Simulation summary

formula & case & theory & remark & result \\
\hline
antipolar o-ZrO2 (001) film (Pbca, freestanding, 6 cation layers thick) & Miller indices referred to a 10.1 × 5.3 × 5.1 Å cell, under -3% biaxial strain, clean surfaces & one-shot HSE06 on r2SCAN+rVV10 orbitals and geometries & this method missed its lab check; the k-mesh can miss a band edge & ionisation energy (from the bulk band edge, mean of both faces) 7.85 eV \\
free-standing (100) slab of polar orthorhombic (Pca21) HfO2 with 6 cation layers & c-axis polarization, 4 H2O added to each side of the slab, in-plane cell area 25 Å² & r2SCAN+rVV10 & not checked against measurements; some molecules are loosely bound and turn easily; sensitive to the arrangement of H; the k-mesh can miss a band edge & ionisation energy (mean of both faces) 5.75 eV; electron affinity (mean of both faces) 0.98 eV; calculated band gap (counting any surface states) 4.76 eV \\